{"compound": "an O vacancy near the interface of SiO2 on the polar faces of 4H-SiC", "system": "2.5 Å into the amorphous SiO2 from interface 2, the C face, (000-1), of 4H-SiC against SiO2, at a site bonded to 2 Si", "method": "TASK", "remark": "one site in one model; shallow levels aren't counted", "stable charge with the Fermi level at the VBM of 4H-SiC [e]": 2, "stable charge with the Fermi level at the CBM of 4H-SiC [e]": 0.00}